{"formula": "α-cristobalite SiO2(101) with a single-silanol density of 4.9 nm⁻²", "case": "band of the Si-O stretch of OH bonded to Si (mixed with the motion of the slab's own bonds; bend of OH bonded to Si; the higher in wavenumber of 2 such; one mode per cell) at the reacting site after the step O-H* + SiPh(OMe)3 → O-SiPh(OMe)2* + MeOH, 1.6 nm² per periodic cell", "xc": "rev-vdW-DF2", "remark": "not checked against measurements; the product may have lower forms", "IR intensity per cell with the field normal to the surface [km/mol]": 9.0}
{"formula": "amorphous InGaZnO4 (cooled at 270 K/ps)", "case": "O atom (bonded to 1 In and 2 Ga; 2.70 Å from the defect) at an O vacancy holding one H (charge -1; as H on metal; the missing O was bonded to 2 In and 1 Ga; nearest metals In at 1.8 Å, Ga at 2.1 Å, In at 2.4 Å, In at 3.5 Å and Ga at 3.5 Å)", "xc": "HSE06 on r2SCAN geometries", "remark": "such values missed their lab check; a learned potential made the glass; it may ionize in a larger cell; metals trap two of the electrons, and in HSE06 such forms are almost never as stable as charge +1", "¹⁷O quadrupole coupling constant (C_Q) [MHz]": 6.45}